DFT results

IrCl₃ adsorbed on Cl-precovered Ir(111) with 7.8 Cl atoms per nm², cell cross-section 1.03 nm^2
functional: rev-vdW-DF2
remark: this method missed its lab check on clean surfaces; the layer rearranges into a higher form than its reference, and a lower one may exist; an adsorbed state may be short-lived; the search may have missed a lower arrangement of the layer
ΔE$_{ads}$ (negative for stable adsorption): -2.41 eV

CH$_3$CH(CH$_3$)OH(ad) on a Ru(0001) slab preloaded with 2.5 acac ligands per nm², 1.59 nm² cell, acac: acetylacetonate
functional: RPBE//rev-vdW-DF2
remark: the same calculation in rev-vdW-DF2 missed its lab check on clean surfaces
ΔE$_{ads}$ (negative for stable adsorption): 0.21 eV